{"formula": "Zn5Ga3", "sg": "I-4m2, #119", "xc": "DFT-r2SCAN", "imaginary dielectric function ε2 (interband only) at 3 eV": 7.9, "imaginary dielectric function ε2 (interband only) at 5 eV": 1.3}
{"formula": "La3CuAg2", "sg": "Cmmm, #65", "xc": "DFT-r2SCAN", "imaginary dielectric function ε2 (interband only) at 3 eV": 7.5, "imaginary dielectric function ε2 (interband only) at 5 eV": 5.6}
{"formula": "CaIn2Bi2", "sg": "Cmcm", "xc": "r2SCAN+rVV10", "imaginary dielectric function ε2 (interband only) at 3 eV": 14, "imaginary dielectric function ε2 (interband only) at 5 eV": 3.8}
{"formula": "Ca2Ni4Ge3", "sg": "Cmce", "xc": "DFT-r2SCAN", "imaginary dielectric function ε2 (interband only) at 0.5 eV": 76, "imaginary dielectric function ε2 (interband only) at 0.75 eV": 56, "imaginary dielectric function ε2 (interband only) at 1 eV": 36, "imaginary dielectric function ε2 (interband only) at 1.25 eV": 24, "imaginary dielectric function ε2 (interband only) at 1.5 eV": 18, "imaginary dielectric function ε2 (interband only) at 2 eV": 14}
{"formula": "Bi6VO12", "sg": "R-3, #148", "xc": "DFT-r2SCAN", "imaginary dielectric function ε2 (interband only) at 0.5 eV": 3.5, "imaginary dielectric function ε2 (interband only) at 0.75 eV": 3.6, "imaginary dielectric function ε2 (interband only) at 1 eV": 2.4, "imaginary dielectric function ε2 (interband only) at 1.25 eV": 1.4, "imaginary dielectric function ε2 (interband only) at 1.5 eV": 1.5, "imaginary dielectric function ε2 (interband only) at 2 eV": 6.6}
{"formula": "CoPt3", "sg": "Pmmm", "xc": "DFT-r2SCAN", "imaginary dielectric function ε2 (interband only) at 3 eV": 12, "imaginary dielectric function ε2 (interband only) at 5 eV": 5.3}
{"formula": "TiPd4Pt", "sg": "Cmmm", "xc": "DFT-r2SCAN", "imaginary dielectric function ε2 (interband only) at 3 eV": 20, "imaginary dielectric function ε2 (interband only) at 5 eV": 5.3}
{"formula": "CaAgGe2", "sg": "Pnma", "xc": "DFT-r2SCAN", "imaginary dielectric function ε2 (interband only) at 3 eV": 18, "imaginary dielectric function ε2 (interband only) at 5 eV": 6.9}
{"formula": "SrNi2Si2", "sg": "Fddd, #70", "xc": "DFT-r2SCAN", "imaginary dielectric function ε2 (interband only) at 3 eV": 6.4, "imaginary dielectric function ε2 (interband only) at 5 eV": 7.8}
{"formula": "ScSnTe3", "sg": "P21/m, #11", "xc": "r2SCAN+rVV10", "imaginary dielectric function ε2 (interband only) at 3 eV": 13, "imaginary dielectric function ε2 (interband only) at 5 eV": 8.0}
{"formula": "Ca2Ir2In3Ga", "sg": "Cm, #8", "xc": "DFT-r2SCAN", "imaginary dielectric function ε2 (interband only) at 0.5 eV": 46, "imaginary dielectric function ε2 (interband only) at 0.75 eV": 30, "imaginary dielectric function ε2 (interband only) at 1 eV": 27, "imaginary dielectric function ε2 (interband only) at 1.25 eV": 22, "imaginary dielectric function ε2 (interband only) at 1.5 eV": 17, "imaginary dielectric function ε2 (interband only) at 2 eV": 15}
{"formula": "Ba8Pd3Au2", "sg": "Cmmm, #65", "xc": "DFT-r2SCAN", "imaginary dielectric function ε2 (interband only) at 0.5 eV": 35, "imaginary dielectric function ε2 (interband only) at 0.75 eV": 30, "imaginary dielectric function ε2 (interband only) at 1 eV": 29, "imaginary dielectric function ε2 (interband only) at 1.25 eV": 19, "imaginary dielectric function ε2 (interband only) at 1.5 eV": 11, "imaginary dielectric function ε2 (interband only) at 2 eV": 7.1}
{"formula": "RuIr2Te6", "sg": "C2/m, #12", "xc": "DFT-r2SCAN", "imaginary dielectric function ε2 (interband only) at 0.5 eV": 12, "imaginary dielectric function ε2 (interband only) at 0.75 eV": 10, "imaginary dielectric function ε2 (interband only) at 1 eV": 7.8, "imaginary dielectric function ε2 (interband only) at 1.25 eV": 17, "imaginary dielectric function ε2 (interband only) at 1.5 eV": 15, "imaginary dielectric function ε2 (interband only) at 2 eV": 20}
{"formula": "Sc4CO2N", "sg": "I4/mmm, #139", "xc": "DFT-r2SCAN", "imaginary dielectric function ε2 (interband only) at 3 eV": 5.4, "imaginary dielectric function ε2 (interband only) at 5 eV": 5.7}
{"formula": "PdGaSi", "sg": "F-43m, #216", "xc": "DFT-r2SCAN", "imaginary dielectric function ε2 (interband only) at 3 eV": 17, "imaginary dielectric function ε2 (interband only) at 5 eV": 5.2}
{"formula": "Ni4GaSn", "sg": "Pmc21, #26", "xc": "DFT-r2SCAN", "imaginary dielectric function ε2 (interband only) at 0.5 eV": 92, "imaginary dielectric function ε2 (interband only) at 0.75 eV": 81, "imaginary dielectric function ε2 (interband only) at 1 eV": 44, "imaginary dielectric function ε2 (interband only) at 1.25 eV": 29, "imaginary dielectric function ε2 (interband only) at 1.5 eV": 24, "imaginary dielectric function ε2 (interband only) at 2 eV": 15}
{"formula": "Pd5GaSe", "sg": "P4/mmm, #123", "xc": "DFT-r2SCAN", "imaginary dielectric function ε2 (interband only) at 0.5 eV": 46, "imaginary dielectric function ε2 (interband only) at 0.75 eV": 37, "imaginary dielectric function ε2 (interband only) at 1 eV": 47, "imaginary dielectric function ε2 (interband only) at 1.25 eV": 39, "imaginary dielectric function ε2 (interband only) at 1.5 eV": 41, "imaginary dielectric function ε2 (interband only) at 2 eV": 21}
{"formula": "Mg4Au3Zn", "sg": "P4/mmm, #123", "xc": "DFT-r2SCAN", "imaginary dielectric function ε2 (interband only) at 3 eV": 2.8, "imaginary dielectric function ε2 (interband only) at 5 eV": 2.8}
{"formula": "Y2AuO4", "sg": "I4/mmm, #139", "xc": "DFT-r2SCAN", "imaginary dielectric function ε2 (interband only) at 3 eV": 0.13, "imaginary dielectric function ε2 (interband only) at 5 eV": 1.8}
{"formula": "TiCuZn6", "sg": "P4/mmm", "xc": "DFT-r2SCAN", "imaginary dielectric function ε2 (interband only) at 3 eV": 15, "imaginary dielectric function ε2 (interband only) at 5 eV": 8.5}
{"formula": "TmWC2", "sg": "Pnma, #62", "xc": "DFT-r2SCAN", "imaginary dielectric function ε2 (interband only) at 0.5 eV": 52, "imaginary dielectric function ε2 (interband only) at 0.75 eV": 37, "imaginary dielectric function ε2 (interband only) at 1 eV": 23, "imaginary dielectric function ε2 (interband only) at 1.25 eV": 14, "imaginary dielectric function ε2 (interband only) at 1.5 eV": 11, "imaginary dielectric function ε2 (interband only) at 2 eV": 19}
{"formula": "EuPb3", "sg": "Pm-3m, #221", "xc": "DFT-r2SCAN", "imaginary dielectric function ε2 (interband only) at 3 eV": 6.4, "imaginary dielectric function ε2 (interband only) at 5 eV": 5.3}
{"formula": "Ti2CuGa", "sg": "P4/mmm", "xc": "DFT-r2SCAN", "imaginary dielectric function ε2 (interband only) at 0.5 eV": 32, "imaginary dielectric function ε2 (interband only) at 0.75 eV": 30, "imaginary dielectric function ε2 (interband only) at 1 eV": 31, "imaginary dielectric function ε2 (interband only) at 1.25 eV": 32, "imaginary dielectric function ε2 (interband only) at 1.5 eV": 24, "imaginary dielectric function ε2 (interband only) at 2 eV": 16}
{"formula": "La3Ga11", "sg": "Immm", "xc": "DFT-r2SCAN", "imaginary dielectric function ε2 (interband only) at 0.5 eV": 108, "imaginary dielectric function ε2 (interband only) at 0.75 eV": 72, "imaginary dielectric function ε2 (interband only) at 1 eV": 55, "imaginary dielectric function ε2 (interband only) at 1.25 eV": 42, "imaginary dielectric function ε2 (interband only) at 1.5 eV": 36, "imaginary dielectric function ε2 (interband only) at 2 eV": 28}
{"formula": "parkerite-type Rh3Bi2S2", "xc": "DFT-r2SCAN", "imaginary dielectric function ε2 (interband only) at 0.5 eV": 34, "imaginary dielectric function ε2 (interband only) at 0.75 eV": 36, "imaginary dielectric function ε2 (interband only) at 1 eV": 26, "imaginary dielectric function ε2 (interband only) at 1.25 eV": 24, "imaginary dielectric function ε2 (interband only) at 1.5 eV": 24, "imaginary dielectric function ε2 (interband only) at 2 eV": 22}
{"formula": "Mg2Pd4Pt2P", "sg": "I4/mmm, #139", "xc": "DFT-r2SCAN", "imaginary dielectric function ε2 (interband only) at 3 eV": 9.6, "imaginary dielectric function ε2 (interband only) at 5 eV": 6.0}
{"formula": "SrCuIn", "sg": "P21/m, #11", "xc": "DFT-r2SCAN", "imaginary dielectric function ε2 (interband only) at 0.5 eV": 29, "imaginary dielectric function ε2 (interband only) at 0.75 eV": 27, "imaginary dielectric function ε2 (interband only) at 1 eV": 24, "imaginary dielectric function ε2 (interband only) at 1.25 eV": 22, "imaginary dielectric function ε2 (interband only) at 1.5 eV": 21, "imaginary dielectric function ε2 (interband only) at 2 eV": 14}
{"formula": "SrRh2SiP", "sg": "I4mm, #107", "xc": "DFT-r2SCAN", "imaginary dielectric function ε2 (interband only) at 3 eV": 11, "imaginary dielectric function ε2 (interband only) at 5 eV": 6.3}
{"formula": "AgV2Br6", "sg": "P-31m, #162", "xc": "r2SCAN+U+rVV10", "imaginary dielectric function ε2 (interband only) at 3 eV": 0.99, "imaginary dielectric function ε2 (interband only) at 5 eV": 4.6}
{"formula": "MoIr5", "sg": "P-62m", "xc": "DFT-r2SCAN", "imaginary dielectric function ε2 (interband only) at 3 eV": 26, "imaginary dielectric function ε2 (interband only) at 5 eV": 11}
{"formula": "Y2Rh5Zn2Sb", "sg": "P4/mbm, #127", "xc": "DFT-r2SCAN", "imaginary dielectric function ε2 (interband only) at 3 eV": 11, "imaginary dielectric function ε2 (interband only) at 5 eV": 11}
{"formula": "V3MoRu2", "sg": "Cmmm, #65", "xc": "DFT-r2SCAN", "imaginary dielectric function ε2 (interband only) at 0.5 eV": 78, "imaginary dielectric function ε2 (interband only) at 0.75 eV": 47, "imaginary dielectric function ε2 (interband only) at 1 eV": 72, "imaginary dielectric function ε2 (interband only) at 1.25 eV": 72, "imaginary dielectric function ε2 (interband only) at 1.5 eV": 42, "imaginary dielectric function ε2 (interband only) at 2 eV": 36}